DFT results

Formula	Symmetry	Case	Theory	Result
cubic Co2Zn11	No. 217	neutral Co on the Zn site (site 1 of 3), 26-atom cell	DFT-PBEsol	N(E) within ~0.4 eV of E_F 0.490 states/eV per atom; spin polarisation in the vicinity of the Fermi level -19.23 %; maximum local spin moment 0.906 μB
tetragonal ordered Cs0.5K0.5Cl	No. 123	-	DFT (LDA)	average ε_∞ 2.996; direction-averaged n(0) 1.731; optical anisotropy Δn (n_e − n_o) 0.006